orthorhombic RuCu2 (Cmcm) / r2SCAN meta-GGA / bulk modulus: 196 GPa